Compound  Case  Method  Remark  Result
non-crystalline SiO2 with 4.1 surface OH groups per square nanometer  tris(cyclopentadienyl)lanthanum adsorbed, surface cell area 1.45 nm²  rev-vdW-DF2//r2SCAN+rVV10  not checked against measurements; one patch of a glass that a learned potential made; the slab has a lower form  molecular adsorption energy (negative if bound) -1.40 eV
low-density a-InGaZnO4 (ρ = 5.53 g/cm³)  Zn atom (neighbours O at 1.93, 1.98, 2.06 and 2.13 Å; nearest metal Zn at 2.80 Å; 3.3 Å from the defect) at interstitial H (charge +1; as a hydroxyl; nearest metals In at 2.5 Å, Zn at 2.6 Å, Zn at 2.8 Å, Ga at 2.9 Å and Zn at 3.2 Å)  LAK on r2SCAN geometries  such values missed their lab check; a learned potential made the glass  quadrupole coupling C_Q of ⁶⁷Zn 34.0 MHz; field-gradient asymmetry η 0.51
clean Mo(110) surface  reaction C2F3O* → CF3* + CO* at a full inhibitor layer of CF3COOH (bound by CF3COOH → C2OF3* + O* + ½ H2; 3.9 per nm²), surface cell area 1.54 nm²  RPBE//r2SCAN+rVV10  r2SCAN+rVV10 missed its lab check on layers' densities and losses; the products may lie far above their lowest places  reaction energy (to the adsorbed products) 1.57 eV
alpha-alumina  C–vacancy complex (C(O)–Vac(O)), C1-symmetric defect with net charge 0  RPBE at r2SCAN's lattice  -  mean distance from C to 3 Al neighbours (for the defect's C) 1.868 Å